Li2InTe2 in P-3m1 | r²SCAN | formation energy -0.8 eV/atom
Al<sub>5</sub>GaSb<sub>6</sub> in P31m | r2SCAN+rVV10 | magnetic moment 0.0 μB/atom
Au<sub>2</sub>In<sub>3</sub>Sn in Pn-3m, H<sub>i</sub> center | r²SCAN | binding energy of one added H atom -1.00 eV | volume that one added H atom takes up 11.4 Å³ | change of the cell's net moment with one H atom added 0.00 μB
TbNiGa4 in Cmcm, (100) surface, no spin | r²SCAN | surface energy 1.2 J/m2